rhombohedral Mn2Pd4AlSn (#166), (11-23) face / r²SCAN / work function: 4.4 eV
tetragonal Pd2Ge (#139), (1 1 1) face / r²SCAN / work function: 4.7 eV
orthorhombic IrPdB (#43), (0 1 0) face / r²SCAN / work function: 5.3 eV
monoclinic Pd3Bi2S2 (#12), (0 0 1) face / r2SCAN+rVV10 / work function: 4.7 eV
tetragonal Ru3Si (#123), (1 0 2) face / r²SCAN / work function: 5.1 eV
Fe2Co2Ge (R-3m), (01-18) surface / r²SCAN / work function: 4.4 eV
monoclinic RhZn6 (#15), (2 0 -1) face / r2SCAN+rVV10 / work function: 4.7 eV
Nb5Ge (Cmmm), (110) surface / r²SCAN / work function: 4.3 eV
monoclinic HfZr4N (#15), (1 1 -3) face / r²SCAN / work function: 3.3 eV
tetragonal Fe2Ir (#139), (1 0 1) face / r²SCAN / work function: 4.2 eV
orthorhombic La5IrIn2 (#55), (0 1 0) face / r2SCAN+rVV10 / work function: 3.0 eV
orthorhombic Ca2LaSi4 (#71), (0 0 1) face / r²SCAN / work function: 1.9 eV
ThS (Fm-3m), (100) surface / r²SCAN / work function: 2.0 eV; vs expt.: ThS (Fm-3m): work function 3.4 eV (Richardson constant 100 A/cm2K2)
tetragonal ScHfRh2 (#139), (1 1 2) face / r²SCAN / work function: 4.1 eV
monoclinic Sm2Mo2C3 (#12), (1 0 -1) face / r²SCAN / work function: 3.9 eV
monoclinic Y2PdGa (#11), (1 1 1) face / r²SCAN / work function: 3.5 eV